Compound, Symmetry, Case, Theory, Remark, Result
Pt4Pd3, Immm, "neutral Pd vacancy (next to 2 Pd and 10 Pt), 35-site supercell", HSE06, -, electronic density of states near the Fermi level (within about 0.4 eV) 1.164 states/eV per atom
CaMg2MnSe4, Fmmm, "neutral Mn vacancy, relative to the pure elements, supercell of 32 atoms", MACE-MPA-0 (machine-learned potential), -, E_form 0.45 eV
Ta3V5Mo4Os4, P-43m, -, OFR2, doubtful: it includes the strain energy of another functional's geometry, excess enthalpy over a mechanical mixture of Fm-3m Ta2MoOs and Fm-3m V2MoOs 42.11 meV per atom
NiAu2, C2/m, -, PBEsol, -, net magnetic moment μ 0.09 μB per atom